DFT results

## Pb5SnSe6 [#164], +2% uniaxial strain along [0001]
r2SCAN meta-GGA results
V/N: 29 Å^3/atom

## A15 V3Pd [Pm-3n], +1.2% shear strain between [110] and [001]
BEEF-vdW results
calculated bandgap energy: 0.0 eV
lab value: unstrained V3Pd (A15, Pm-3n): band gap = 0 eV (a metal, no gap)

## TiSe2 [#166]
r2SCAN+D3(BJ) results
a-axis length: 3.535 Å
lattice parameter c: 18.68 Å
mass density: 5.071 g/cm3
average nearest-neighbor distance ⟨dNN⟩: 2.547 Å
lab value: TiSe2 (hexagonal, P-3m1): density = 5.26 g/cm³

## Hg2AgSb [#38]
HSE06 hybrid DFT results
remark: doubtful: it includes the strain energy of another functional's geometry
E_f: 0.1 eV/atom

## K2NaUF6 [Fm-3m]
DFT (PBEsol) results
V/N: 18 Å^3/atom

## HfMnPtRh [#216]
WC results
density of states within about 0.2 eV of the Fermi energy: 0.784 states/eV per atom
⟨vF⟩: 4.598 10⁵ m/s
spin polarisation in the vicinity of the Fermi level: -17.34 %
maximum local spin moment: 3.905 Bohr magnetons

## Sc3Se2S2 [#12]
N12 results
density of states within about 0.2 eV of the Fermi energy: 0.473 states/eV per atom

## V2FeIr9 [#123]
r2SCAN meta-GGA results
remark: not the ground state
V/N: 14 Å^3/atom

## Mg4Sn4Te3SSe4 [#1]
HSE06 hybrid DFT results
calculated Eg (direct): 1.335 eV

## Na2AgAuTe2 [P-6m2]
PET-OMat-S (machine-learned potential) results
remark: without LO-TO splitting
highest Γ-point phonon frequency: 148 1/cm

## WMn2InB4 [Pmmm]
DFT (PBEsol) results
bulk modulus K: 214 GPa

## AlNbO4 [#18], +1% biaxial strain in the (100) plane
optPBE-vdW results
strain-induced change in total energy: 2.023 meV per atom
avg. in-plane stress (+ = tension): 3.331 GPa